According to r2SCAN, rhombohedral LiTaO3 (lithium metatantalate) in R3c (LiNbO3 structure, under uniaxial tensile stress along [10-10]) has a true tensile stress at 1% strain of 2.06 GPa, a true tensile stress at 2.5% strain of 5.02 GPa, a true tensile stress at 5% strain of 9.20 GPa, a true tensile stress at 7.5% strain of 12.3 GPa, a true tensile stress at 8.8% strain of 13.4 GPa and a true tensile stress at 9.5% strain of 13.3 GPa.

At the r2SCAN level, cubic Rh (elemental rhodium) in Fm-3m (uniaxial tension along [100] superimposed on a constant hydrostatic tensile stress of 2 GPa, other stress components relaxed, stress and strain relative to the hydrostatic state) (remark: run without spin, though a magnetic state lies lower at the highest stress; past the first instability in r2SCAN) shows a true tensile stress at 12.5% strain of 29.6 GPa, a true tensile stress at 15% strain of 31.7 GPa, a true tensile stress at 17.5% strain of 32.5 GPa, a true tensile stress at 20% strain of 33.3 GPa, a true tensile stress at 22.5% strain of 34.0 GPa and a true tensile stress at 25% strain of 34.5 GPa.